Simulation summary

At the optB88-vdW//r2SCAN+rVV10 level, the reaction Mo(C6H6)(C6H6·H)* + H2 → MoH(C6H6)(C6H6·H)* + H* (with that H on an atom that held the fragment) on β-Si3N4(0001) with 6.0 OH and 6.0 NH per nm², carrying the product of O-H* + Mo(C6H6)2 → O-Mo(C6H6)(C6H6·H)* (1.50 nm² cell) (remark: not checked against measurements; a higher saddle may lie on the way; a lower path may exist; the slab has a lower form) shows a transition-state energy relative to the adsorbed state of 0.94 eV and an apparent barrier (transition state vs. separated reactants) of 0.83 eV.
At the r2SCAN+rVV10 level, the reaction Mo(CO)6 → Mo(CO)5* + CO on Si(100)-(2×1) with one Si–NH2 and one Si–H per dimer and all Si–NH2 sites along the same edge of the row (1.18 nm² cell) (remark: this method missed its lab check on barriers) shows a transition-state energy relative to the adsorbed state of 1.35 eV and an apparent barrier (transition state vs. separated reactants) of 0.86 eV.
According to r2SCAN+rVV10, the reaction O-H* + Si(nPr)(OMe)3 → O-Si(nPr)(OMe)2* + MeOH (Si(nPr)(OMe)3 = trimethoxy(propyl)silane) on amorphous WO3 with 4.1 OH per nm² (a model of tungsten's native oxide) (1.46 nm² cell) (remark: this method missed its lab check on barriers; a higher saddle may lie on the way; an approximate top, which may be no true saddle; one patch of a glass that a learned potential made) has a transition-state energy relative to the adsorbed state of 0.74 eV and an apparent barrier (transition state vs. separated reactants) of -0.52 eV.
At the RPBE//r2SCAN+rVV10 level, the reaction O-H* + MoO2(acac)2 → O-MoO2(acac)* + Hacac (MoO2(acac)2 = bis(acetylacetonato)dioxomolybdenum) on TiN(111) covered by a complete O layer continuing the N sublattice, with H on one third of the O atoms (1.62 nm² cell) (remark: r2SCAN+rVV10 missed its lab check on barriers; a structure isn't fully relaxed; includes a rearrangement of the surface; other bonds change too; the path was followed in a higher electronic state) shows a transition-state energy relative to the adsorbed state of 1.88 eV.
According to HSE06-D3(BJ)//r2SCAN+rVV10, the reaction C4H9S* + H* → BuSH at a full inhibitor layer of butanethiol (bound by BuSH + NH2* → C4H9S* + NH3; 3.8 per nm²) on aminated monoclinic HfO2(001), with 3.8 bridging NH2 and 3.8 bridging OH per nm² (1.06 nm² cell) (remark: r2SCAN+rVV10 missed its lab check on layers' densities and losses; a lower path may exist; the slab has a lower form) has an energy barrier of 1.25 eV.
According to r2SCAN+rVV10, the reaction Ru(acac)2(CO)2 → Ru(acac)(CO)2* + acac* (Ru(acac)2(CO)2 = bis(acetylacetonato)dicarbonylruthenium) on bare molybdenum(110) (1.54 nm² cell) (remark: this method missed its lab check on barriers; a higher saddle may lie on the way; a lower path may exist; a structure isn't fully relaxed; an unconfirmed saddle; the adsorbed molecule has a nearly broken bond; the saddle may be that of another motion) has a transition-state energy relative to the adsorbed state of 0.06 eV.
According to optB88-vdW//r2SCAN+rVV10, the reaction Mo(NMe2)3* + H2 → MoH(NMe2)2* + HNMe2 on methylated amorphous SiO2 (a model of SiOCH), with 2.8 Si-CH3 and 1.4 OH per nm², carrying the product of O-H* + Mo(NMe2)4 → O-Mo(NMe2)3* + HNMe2 (1.45 nm² cell) (remark: not checked against measurements; a bond of the adsorbed molecule is much longer than in the gas; one patch of a glass that a learned potential made; the reference surface isn't in its lowest form; the reference surface relaxed to a lower form; the slab may have a lower form) has a transition-state energy relative to the adsorbed state of 1.24 eV.
At the HSE06-D3(BJ)//r2SCAN+rVV10 level, the reaction MoO2Cl2 → MoO2Cl* + Cl* (opening one of the surface's Si-Ge bonds) on Si0.5Ge0.5(100)(2×1) at 1 ML H coverage (one H on each dimer atom) (1.22 nm² cell) (remark: r2SCAN+rVV10 missed its lab check on barriers; one random arrangement of the alloy) shows a transition-state energy relative to the adsorbed state of 1.60 eV and an apparent barrier (transition state vs. separated reactants) of 0.93 eV.